Relaxed structures from a DFT study of SiH2CH3 adsorbed on Si-terminated tetragonal MoSi2(112) precovered with 19.4 Mo per nm²

They can include metastable forms and reference structures, such as a clean host or a free molecule. Learned potentials proposed many of the starting structures, and made any amorphous part.

A slab (CH5Mo48Si61), relaxed in rev-vdW-DF2 with the first 48 atoms held:
115
Lattice="12.8556 0 0 -3.222 9.6417 0 0 0 27.5" pbc="T T F"
Si 3.178 3.18 6
Si 9.606 3.18 6
Si -0.039 6.394 6
Si 6.389 6.394 6
Si 3.172 9.608 6
Si 9.6 9.608 6
Si 5.609 2.397 6.673
Si 12.036 2.397 6.673
Si 2.392 5.611 6.673
Si 8.82 5.611 6.673
Si -0.825 8.825 6.673
Si 5.603 8.825 6.673
Mo 1.581 1.583 7.321
Mo 8.009 1.583 7.321
Mo 4.793 4.797 7.321
Mo 11.22 4.797 7.321
Mo 1.576 8.011 7.321
Mo 8.004 8.011 7.321
Si 3.982 0.769 7.968
Si 10.41 0.769 7.968
Si 0.765 3.983 7.968
Si 7.193 3.983 7.968
Si 3.977 7.197 7.968
Si 10.404 7.197 7.968
Si 3.196 3.199 8.641
Si 9.624 3.199 8.641
Si -0.02 6.413 8.641
Si 6.407 6.413 8.641
Si 3.191 9.627 8.641
Si 9.619 9.627 8.641
Mo 5.597 2.385 9.289
Mo 12.024 2.385 9.289
Mo 2.38 5.599 9.289
Mo 8.808 5.599 9.289
Mo -0.836 8.813 9.289
Mo 5.591 8.813 9.289
Si 1.57 1.571 9.937
Si 7.997 1.571 9.937
Si 4.781 4.785 9.937
Si 11.209 4.785 9.937
Si 1.564 7.999 9.937
Si 7.992 7.999 9.937
Si 4 0.787 10.609
Si 10.428 0.787 10.609
Si 0.784 4.001 10.609
Si 7.212 4.001 10.609
Si 3.995 7.215 10.609
Si 10.423 7.215 10.609
Mo 3.189 3.187 11.277
Mo 9.61 3.188 11.264
Mo -0.027 6.408 11.292
Mo 6.39 6.401 11.26
Mo 3.184 9.602 11.278
Mo 9.606 9.622 11.268
Si 5.601 2.37 11.89
Si 12.015 2.39 11.936
Si 2.367 5.586 11.947
Si 8.805 5.607 11.904
Si -0.844 8.813 11.939
Si 5.583 8.798 11.914
Si 8.009 8.023 12.528
Si 1.576 1.605 12.588
Si 8.027 1.567 12.57
Si 4.811 4.78 12.569
Si 11.219 4.814 12.56
Si 1.588 8.026 12.58
Mo 4.009 0.792 13.218
Mo 10.422 0.8 13.216
Mo 0.773 4.018 13.23
Mo 7.232 3.994 13.164
Mo 4 7.184 13.249
Mo 10.411 7.237 13.231
Si 12.833 0.011 13.945
Si 3.21 3.201 13.938
Si 9.58 3.163 13.941
Si 6.383 6.39 13.941
Si -0.032 6.424 14.024
Si 3.198 9.574 13.956
Si 5.812 2.367 14.474
Si 8.78 5.706 14.556
Si 5.606 8.785 14.558
Si 11.975 2.461 14.679
Si 2.48 5.627 14.714
Si -0.807 8.864 14.679
Mo 11.111 4.882 15.117
Mo 8.008 8.101 15.088
Mo 8.077 1.439 15.238
Mo 1.519 1.699 15.161
Mo 4.991 4.677 15.178
Mo 1.607 8.06 15.198
Mo 3.983 1.368 15.971
Mo 7.583 3.942 15.969
Mo 10.544 0.759 16.09
Mo 0.72 4.226 16.051
Mo 4.258 6.993 16.108
Mo 10.311 7.288 16.142
Mo 7.188 6.281 16.615
Mo 0.23 0.119 16.686
Mo 10.084 3.123 16.674
Mo 3.048 3.98 16.756
Mo -0.21 6.528 16.842
Mo 3.095 9.511 16.751
Mo 5.927 2.384 17.035
Mo 5.51 8.85 17.093
Mo -0.294 8.986 17.209
Mo 2.149 6.468 17.424
Mo -0.283 2.385 17.484
Mo 9.492 5.415 17.466
Si 2.18 1.746 17.907
H 2.895 4.913 18.332
H 0.132 2.319 19.18
H -0.066 9.241 19.304
C 2.809 0.677 19.415
H 3.676 1.167 19.878
H 1.968 0.618 20.119

A slab (CH5Mo48Si61), relaxed in rev-vdW-DF2 with the first 48 atoms held:
115
Lattice="12.8556 0 0 -3.222 9.6417 0 0 0 27.5" pbc="T T F"
Si 3.178 3.18 6
Si 9.606 3.18 6
Si -0.039 6.394 6
Si 6.389 6.394 6
Si 3.172 9.608 6
Si 9.6 9.608 6
Si 5.609 2.397 6.673
Si 12.036 2.397 6.673
Si 2.392 5.611 6.673
Si 8.82 5.611 6.673
Si -0.825 8.825 6.673
Si 5.603 8.825 6.673
Mo 1.581 1.583 7.321
Mo 8.009 1.583 7.321
Mo 4.793 4.797 7.321
Mo 11.22 4.797 7.321
Mo 1.576 8.011 7.321
Mo 8.004 8.011 7.321
Si 3.982 0.769 7.968
Si 10.41 0.769 7.968
Si 0.765 3.983 7.968
Si 7.193 3.983 7.968
Si 3.977 7.197 7.968
Si 10.404 7.197 7.968
Si 3.196 3.199 8.641
Si 9.624 3.199 8.641
Si -0.02 6.413 8.641
Si 6.407 6.413 8.641
Si 3.191 9.627 8.641
Si 9.619 9.627 8.641
Mo 5.597 2.385 9.289
Mo 12.024 2.385 9.289
Mo 2.38 5.599 9.289
Mo 8.808 5.599 9.289
Mo -0.836 8.813 9.289
Mo 5.591 8.813 9.289
Si 1.57 1.571 9.937
Si 7.997 1.571 9.937
Si 4.781 4.785 9.937
Si 11.209 4.785 9.937
Si 1.564 7.999 9.937
Si 7.992 7.999 9.937
Si 4 0.787 10.609
Si 10.428 0.787 10.609
Si 0.784 4.001 10.609
Si 7.212 4.001 10.609
Si 3.995 7.215 10.609
Si 10.423 7.215 10.609
Mo 3.195 3.191 11.266
Mo 9.606 3.181 11.26
Mo -0.028 6.415 11.284
Mo 6.399 6.405 11.271
Mo 3.18 9.613 11.269
Mo 9.608 9.617 11.274
Si 5.596 2.371 11.935
Si 12.013 2.376 11.912
Si 2.38 5.602 11.924
Si 8.792 5.587 11.933
Si -0.85 8.816 11.945
Si 5.599 8.806 11.917
Si 4.814 4.797 12.544
Si 11.207 4.809 12.537
Si 1.572 1.606 12.564
Si 8.021 1.582 12.559
Si 1.583 8.034 12.573
Si 8.021 8.014 12.593
Mo 0.759 4.017 13.143
Mo 10.445 0.775 13.236
Mo 7.213 3.986 13.227
Mo 4.012 7.21 13.24
Mo 10.421 7.212 13.218
Mo 3.987 0.799 13.263
Si 3.232 3.205 13.907
Si 9.582 3.198 13.931
Si -0.017 6.439 13.948
Si 6.426 6.418 13.924
Si 3.225 9.595 13.9
Si 9.613 9.621 14.013
Si 12.023 2.487 14.567
Si 2.504 5.686 14.645
Si 5.614 8.776 14.613
Si 5.617 2.311 14.726
Si 8.753 5.596 14.669
Si -0.762 8.934 14.692
Mo 8.091 1.53 15.133
Mo 1.572 1.777 15.139
Mo 4.925 4.785 15.101
Mo 11.151 4.841 15.087
Mo 1.676 8.086 15.193
Mo 8.036 7.986 15.252
Mo 0.67 4.372 15.847
Mo 10.631 0.754 16.002
Mo -2.262 7.298 15.958
Mo 7.242 3.899 16.126
Mo 3.85 0.93 16.208
Mo 4.064 7.122 16.225
Mo 3.025 3.865 16.541
Mo 0.535 0.084 16.629
Mo 6.332 0.349 16.562
Mo 9.881 3.136 16.709
Mo 6.641 6.363 16.671
Mo 5.481 8.978 17.084
Mo 9.211 5.556 17.2
Mo 1.717 6.346 17.236
Mo -0.156 8.279 17.181
Mo -0.542 2.547 17.291
Mo 5.201 2.925 17.261
Mo -0.769 5.712 17.656
Si 10.841 3.883 18.959
H -0.696 2.72 19.107
H -1.013 5.22 19.39
C 10.204 3.609 20.711
H 9.68 2.644 20.764
H 9.493 4.404 20.981
H 11.025 3.608 21.442

A slab (CH5Mo48Si61), relaxed in rev-vdW-DF2 with the first 48 atoms held:
115
Lattice="12.8556 0 0 -3.222 9.6417 0 0 0 27.5" pbc="T T F"
Si 3.178 3.18 6
Si 9.606 3.18 6
Si -0.039 6.394 6
Si 6.389 6.394 6
Si 3.172 9.608 6
Si 9.6 9.608 6
Si 5.609 2.397 6.673
Si 12.036 2.397 6.673
Si 2.392 5.611 6.673
Si 8.82 5.611 6.673
Si -0.825 8.825 6.673
Si 5.603 8.825 6.673
Mo 1.581 1.583 7.321
Mo 8.009 1.583 7.321
Mo 4.793 4.797 7.321
Mo 11.22 4.797 7.321
Mo 1.576 8.011 7.321
Mo 8.004 8.011 7.321
Si 3.982 0.769 7.968
Si 10.41 0.769 7.968
Si 0.765 3.983 7.968
Si 7.193 3.983 7.968
Si 3.977 7.197 7.968
Si 10.404 7.197 7.968
Si 3.196 3.199 8.641
Si 9.624 3.199 8.641
Si -0.02 6.413 8.641
Si 6.407 6.413 8.641
Si 3.191 9.627 8.641
Si 9.619 9.627 8.641
Mo 5.597 2.385 9.289
Mo 12.024 2.385 9.289
Mo 2.38 5.599 9.289
Mo 8.808 5.599 9.289
Mo -0.836 8.813 9.289
Mo 5.591 8.813 9.289
Si 1.57 1.571 9.937
Si 7.997 1.571 9.937
Si 4.781 4.785 9.937
Si 11.209 4.785 9.937
Si 1.564 7.999 9.937
Si 7.992 7.999 9.937
Si 4 0.787 10.609
Si 10.428 0.787 10.609
Si 0.784 4.001 10.609
Si 7.212 4.001 10.609
Si 3.995 7.215 10.609
Si 10.423 7.215 10.609
Mo 3.185 3.186 11.275
Mo 9.611 3.188 11.27
Mo -0.027 6.404 11.286
Mo 6.39 6.402 11.258
Mo 3.184 9.604 11.279
Mo 9.609 9.625 11.272
Si 5.601 2.373 11.894
Si 12.015 2.389 11.935
Si 2.369 5.587 11.947
Si 8.799 5.607 11.906
Si -0.834 8.812 11.931
Si 5.584 8.8 11.916
Si 8.012 8.025 12.524
Si 1.584 1.605 12.591
Si 8.026 1.566 12.577
Si 4.806 4.778 12.564
Si 11.219 4.818 12.554
Si 1.59 8.028 12.589
Mo 4.009 0.8 13.216
Mo 10.432 0.8 13.223
Mo 0.77 4.011 13.24
Mo 7.227 3.996 13.167
Mo 4 7.185 13.242
Mo 10.405 7.244 13.227
Si 12.845 0.008 13.935
Si 3.181 3.213 13.947
Si 6.383 6.395 13.938
Si 9.57 3.178 13.953
Si -0.006 6.426 14.002
Si 3.211 9.562 13.968
Si 5.824 2.353 14.498
Si 8.78 5.712 14.555
Si 5.606 8.805 14.561
Si -0.814 8.872 14.617
Si 11.984 2.493 14.679
Si 2.441 5.622 14.701
Mo 11.144 4.94 15.105
Mo 8.001 8.114 15.091
Mo 8.095 1.465 15.224
Mo 1.494 1.675 15.229
Mo 4.985 4.677 15.158
Mo 1.578 8.058 15.195
Mo 3.955 1.409 15.937
Mo 7.61 3.94 15.982
Mo 10.512 0.754 16.069
Mo 0.792 4.143 16.105
Mo 4.294 6.997 16.067
Mo 10.298 7.284 16.164
Mo 10.195 3.154 16.638
Mo 7.247 6.265 16.64
Mo 0.162 0.035 16.727
Mo 3.134 4.107 16.771
Mo -0.199 6.469 16.848
Mo 3.015 9.558 16.778
Mo 5.872 2.42 17.052
Mo -0.325 8.897 17.061
Mo 5.535 8.797 17.155
Mo -0.329 2.268 17.389
Mo 2.248 6.477 17.417
Mo 9.53 5.426 17.511
H 5.178 8.051 18.89
Si 3.55 8.35 18.868
H 3 6.776 19.097
C 3.317 8.839 20.679
H 6.977 0.19 20.852
H 2.243 8.882 20.912
H 3.793 8.116 21.358
